Simulation summary

DFT-LDA gives LiAlTe2 (space group I-42d) a theoretical E_g of 2.24 eV.
DFT (PBE) gives Hg5Se2Te3 (space group Imm2) a compression modulus of 37 GPa.